First-principles data

According to PBEsol, TaRu3C (No. 221) (compare: mixture) has a PBEsol equilibrium volume of 12.87 Å³ per atom and a PBEsol formation enthalpy ΔHf at 0 K of -0.098 eV per atom.
At the PBEsol level, Ti2GaSnC (No. 160) (compare: mixture) shows a PBEsol equilibrium volume of 15.60 Å³ per atom and a PBEsol formation enthalpy ΔHf at 0 K of -0.634 eV per atom.
At the PBEsol level, ordered K0.5Li0.5Pt2Al4 (No. 166) (compare: mixture) shows a PBEsol equilibrium volume of 18.17 Å³ per atom and a PBEsol formation enthalpy ΔHf at 0 K of -0.752 eV per atom.
At the PBEsol level, PbB2O4 (lead metaborate) (No. 60) (compare: mixture) shows a PBEsol equilibrium volume of 12.54 Å³ per atom and a PBEsol formation enthalpy ΔHf at 0 K of -2.114 eV per atom. Experimentally, PbB2O4 (phase not stated) has a formation enthalpy of -372 kcal/mol (298 K).
At the PBEsol level, Ti4Fe5Sb4 (No. 215) (compare: mixture) shows a PBEsol equilibrium volume of 15.54 Å³ per atom, a PBEsol formation enthalpy ΔHf at 0 K of -0.406 eV per atom and a PBEsol max. site moment of 0.00 μB.
According to PBEsol, CaZrSb2 (No. 166) (compare: mixture) has a PBEsol equilibrium volume of 27.07 Å³ per atom and a PBEsol formation enthalpy ΔHf at 0 K of -0.836 eV per atom.
At the PBEsol level, Na2Si(PO4)2 (P-3) (compare: mixture) shows a PBEsol equilibrium volume of 11.86 Å³ per atom and a PBEsol formation enthalpy ΔHf at 0 K of -2.396 eV per atom.
According to PBEsol, DyFeSi (No. 129) (compare: mixture) (remark: 4f levels left out) has a PBEsol equilibrium volume of 17.00 Å³ per atom and a PBEsol formation enthalpy ΔHf at 0 K of -0.698 eV per atom.